Formula  Space group  Functional  Result
C<sub>26</sub>H<sub>32</sub>F<sub>2</sub>S<sub>2</sub>  P-1  r2SCAN+rVV10  effective mass of holes in the a direction 4.3 m_0
KAlP<sub>2</sub>S<sub>6</sub>  Fdd2  r2SCAN+rVV10  hole effective mass along c 1.9 m_0; m<sub>h</sub>* along b 3.1 m_0; effective mass of holes in the a direction 5.7 m_0
KV<sub>5</sub>Se<sub>8</sub>  Cm  DFT-r2SCAN  m<sub>h</sub>* along b 5.1 m_0; m<sub>h</sub>* along [10−1] 7.0 m_0; hole effective mass at 22° from the normal to the ab plane 15 m_0
Tl2PbRh2O6  C2/m  DFT-r2SCAN  m<sub>h</sub>* along b 1.2 m_0; hole effective mass along a direction 18° from [10−1] 2.7 m_0; hole effective mass along a direction 8° from [101] 3.5 m_0
Rb6O2Se  P31m  r2SCAN+rVV10  basal-plane hole effective mass 18 m_0; hole effective mass along c 19 m_0
Y<sub>6</sub>NbO<sub>12</sub>  R-3  DFT-r2SCAN  basal-plane hole effective mass 8.0 m_0; hole effective mass along c 7.2 m_0
Cs<sub>3</sub>Bi<sub>2</sub>P<sub>3</sub>S<sub>12</sub>  P2<sub>1</sub>/c  r2SCAN+rVV10  m<sub>h</sub>* along b 0.95 m_0; hole effective mass at 2 degrees from the crystallographic a direction 37 m_0
PtS<sub>2</sub>  P6<sub>3</sub>mc  r2SCAN+rVV10  basal-plane hole effective mass 1.8 m_0; hole effective mass along c 2.4 m_0
C2H8Cl2MnN4O2  Iba2  r2SCAN+rVV10  hole effective mass along c 3.8 m_0; m<sub>h</sub>* along b 41 m_0
CsPu<sub>2</sub>Cl<sub>7</sub>  Cmmm  r2SCAN+rVV10  m<sub>h</sub>* along b 44 m_0
BaFe<sub>4</sub>InO<sub>7</sub>  P2<sub>1</sub>  r2SCAN+U  m<sub>h</sub>* along b 12 m_0; hole effective mass at 19° from the normal to the ab plane 42 m_0
AuInS<sub>2</sub>  Ibam  r2SCAN+rVV10  hole effective mass along c 0.30 m_0; m<sub>h</sub>* along b 0.60 m_0; effective mass of holes in the a direction 1.5 m_0
Mg<sub>2</sub>Al<sub>2</sub>Te<sub>2</sub>S<sub>3</sub>  P-3m1  r2SCAN+rVV10  basal-plane hole effective mass 0.55 m_0; hole effective mass along c 6.9 m_0
CaAgTaS<sub>4</sub>  Cmcm  r2SCAN+rVV10  effective mass of holes in the a direction 1.2 m_0; m<sub>h</sub>* along b 1.3 m_0; hole effective mass along c 1.8 m_0
Cs(UO2)2(C2O4)2(OH)·H2O  P21/m  r2SCAN+U  m<sub>h</sub>* along [10−1] 1.4 m_0; m<sub>h</sub>* along b 10 m_0
corundum-type Mg<sub>4</sub>Ta<sub>2</sub>O<sub>9</sub>  P-3c1  DFT-r2SCAN  basal-plane hole effective mass 2.7 m_0; hole effective mass along c 6.6 m_0
C<sub>13</sub>H<sub>10</sub>N<sub>2</sub>O<sub>2</sub>  P-1  r2SCAN+rVV10  effective mass of holes at 2° to the b-axis 1.2 m_0; hole effective mass along c 20 m_0
KVAsI6  P312  r2SCAN+U+rVV10  basal-plane hole effective mass 7.6 m_0; hole effective mass along c 8.4 m_0
KEu(NH<sub>2</sub>)<sub>4</sub>  C2/c  DFT-r2SCAN  hole effective mass at 9 degrees from the crystallographic a direction 4.6 m_0; m<sub>h</sub>* along b 24 m_0; hole effective mass at 9° from the normal to the ab plane 28 m_0
K<sub>3</sub>I<sub>2</sub>Br  P-3m1  r2SCAN+rVV10  basal-plane hole effective mass 1.8 m_0; hole effective mass along c 30 m_0
ZrO<sub>2</sub>  P4/nbm  DFT-r2SCAN  basal-plane hole effective mass 2.5 m_0; hole effective mass along c 2.6 m_0
Mg<sub>3</sub>WN<sub>4</sub>  Pmn2<sub>1</sub>  DFT-r2SCAN  hole effective mass along c 1.7 m_0; effective mass of holes in the a direction 2.4 m_0; m<sub>h</sub>* along b 2.9 m_0
Rb2NaLiSe2  Ibam  r2SCAN+rVV10  hole effective mass along c 1.3 m_0; effective mass of holes in the a direction 1.3 m_0; m<sub>h</sub>* along b 8.9 m_0
C<sub>6</sub>H<sub>8</sub>O<sub>5</sub>  P2/c  r2SCAN+rVV10  m<sub>h</sub>* along b 2.4 m_0
C14H13CuN3OS  P-1  r2SCAN+rVV10  effective hole mass at 13 degrees from the direction perpendicular to the a–c plane 2.2 m_0; hole effective mass at 13 degrees from the crystallographic c direction 4.3 m_0; effective hole mass m<sub>h</sub> along the reciprocal axis a* 45 m_0
FeV(PO4)2F2  P-1  r2SCAN+U  hole effective mass at 20 degrees from the crystallographic c direction 2.6 m_0; effective hole mass at 12 degrees from the direction perpendicular to the a–c plane 13 m_0; valence-band hole effective mass at an angle of 21° to the reciprocal axis a* 24 m_0
CaFePoO<sub>6</sub>  P-31c  r2SCAN+U  basal-plane hole effective mass 3.5 m_0; hole effective mass along c 6.3 m_0
NiP<sub>2</sub>O<sub>7</sub>  P2<sub>1</sub>  r2SCAN+U  m<sub>h</sub>* along b 6.4 m_0; hole effective mass at 17 degrees from the crystallographic a direction 9.1 m_0; hole effective mass at 17° from the normal to the ab plane 11 m_0
carlinite (Tl<sub>2</sub>S)  -  r2SCAN+rVV10  basal-plane hole effective mass 1.7 m_0; hole effective mass along c 1.4 m_0
C<sub>17</sub>H<sub>18</sub>N<sub>2</sub>O  P-1  r2SCAN+rVV10  hole effective mass along a direction 15° from [110] 2.1 m_0; hole effective mass along a direction 21° from [1−10] 5.2 m_0; hole effective mass along a direction 20° from [01−1] 13 m_0
KCaCo2Cl8  P-1  r2SCAN+U+rVV10  hole effective mass along a direction 9° from [11−1] 2.9 m_0; effective hole mass at 28 degrees from the direction perpendicular to the a–c plane 6.4 m_0; hole effective mass along a direction 16° from [1−10] 13 m_0
MgSeO3·6H2O  R3  r2SCAN+rVV10  hole effective mass along c 3.2 m_0